Th2CoC [Cmcm], (010) surface
functional: RPBE
remark: on the Th side of (010), nearest to Co
energy of N2's fragments side by side in RPBE: -2.23 eV

orthorhombic ZrNbO4F [P2221, #17]
functional: HSE
computed least direct gap: 4.73 eV
computed band gap with spin-orbit coupling: 4.69 eV

Cu3TaTe4 [P-43m]
functional: r2SCAN+rVV10
shear modulus: 25 GPa
Young's modulus: 61 GPa

BaZn2(AsO4)2 [P21/c]
functional: r2SCAN+rVV10
net magnetic moment: 0.00 μB/atom

hexagonal Ti3GeN2 [P63/mmc, #194], (10-10) surface plane
functional: r²SCAN
adsorption energy of O by r2SCAN: -1.073 eV

cubic IrZn [Pm-3m, #221]
functional: r²SCAN
formation energy: -0.17 eV/atom

triclinic Sr7GaRu8F48 [P1, #1]
functional: r²SCAN
density: 4.63 g/cm³
energy above competing phases: 37 meV/atom
cohesive energy: 4.46 eV/atom
states at Fermi level: 0.27 per eV per atom

orthorhombic Sc5Pt6Cd [Immm, #71]
functional: r²SCAN
shear modulus: 36 GPa
Young's modulus: 100 GPa